First-principles data

When RbNb5O13 (Immm) is calculated with DFT (r2SCAN), the area-averaged γ of the equilibrium crystal shape (ECS) is 0.51 J m-2, the proportion of the equilibrium particle surface occupied by the dominant facet type is 49 %, the flatness of the Wulff polyhedron is 2.76, the elongation ratio of the Wulff shape is 1.12, the sphericity of the equilibrium crystal shape is 0.74 and the E_form (5 nm NP) is -2.773 eV atom⁻¹.